{"compound": "InAgPdTi", "space_group": "F-43m", "method": "PBE", "volume [Å³/atom]": 17.6}
{"compound": "PbSi4CGe4", "space_group": "Imm2", "system": "biaxially strained by +1% in the (001) plane", "method": "PET-MAD-S 1.6 (machine-learned potential)", "volume [Å³/atom]": 20.8}
{"compound": "MoW2O9", "space_group": "Cmmm", "method": "PBE", "volume [Å³/atom]": 15.3}
{"compound": "Ti2W", "space_group": "I4/mmm", "system": "biaxially strained by -1.5% in the (001) plane", "method": "PET-OMAD-S (machine-learned potential)", "volume [Å³/atom]": 15.9}